Calculated properties

At the DFT-PBE level, ordered FeGe0.25Si0.75 in R3 (+2% (0001) biaxial strain) shows a strain energy E_s of 11.61 meV/atom and an avg. in-plane stress (+ = tension) of 7.770 GPa.

According to PET-OMAD-S (machine-learned potential), TiPtPd2Si4 in Pm (-1% [010] uniaxial strain) has an average volume per atom of 14.8 Å^3/atom.

According to SevenNet-0 (machine-learned potential), PbCaNb2O6 in P4/mmm has a formation energy of -2.34 eV atom⁻¹.

At the DFT-PBEsol level, InTaN2O in C2/m (at a pressure of 12 GPa) shows an average volume per atom of 11.5 Å^3/atom.